Simulation summary

Calculations on BaPd3Ga2 (P6/mmm) with r²SCAN yield a heat of formation of -0.78 eV/atom.
Calculations on Au4In2SnBi3Sb2 (I-42m) with PET-MAD-S 1.6 (machine-learned potential) yield a heat of formation of -0.02 eV/atom.